| Formula | Space group | System | Functional | Remark | Result |
|---|---|---|---|---|---|
| orthorhombic Mo3Nb2Ta | Cmm2 | - | DFT-PBEsol | - | volume 16.3 Å³ per atom |
| tetragonal IrLaGeN | P4/nmm | (100) surface plane, 10.1 Å film | DFT-PBEsol | - | work function 3.42 eV |
| tetragonal InZnAu4Sr | I-4m2 | - | PET-OMAD-S (machine-learned potential) | - | lowest optical phonon at the zone centre (negative if imaginary) 15.06 cm⁻¹ |
| triclinic Mg4As7P | P1 | - | DFT-PBEsol | - | hole mass (harmonic mean over directions) 0.821 m_e; shear modulus (Hill average) 16.81 GPa; Young's modulus (Hill average) 45.00 GPa; highest zone-centre vibration of the computed cell 366.7 cm⁻¹; energy of mixing from MgP2 and MgAs2 in the Pna21 structure 7.256 meV/atom; Poisson's ratio (Hill average) 0.339 |
| monoclinic Ga3InP3As | Cm | P_Ga^0 defect (site 1 of 4), 32-atom cell, from the pure elements | r2SCAN+D4+SOC | doubtful: it includes the strain energy of another functional's geometry | defect formation energy 2.99 eV |
| orthorhombic PtNbSi | Pnma | (010) surface plane, 5.7 Å film | HISS | - | calculated band gap 0.00 eV |
| orthorhombic Sn2Se3Te | Pmn21 | nanosheet, 1 layer | r2SCAN+D3(BJ) | doubtful | ionization potential 5.53 eV |
| 1T-palladium ditelluride | - | Cd_Pd defect, 5.56% Cd | DFT (LDA) | - | density of states within about 0.4 eV of the Fermi level 0.512 states/eV per atom |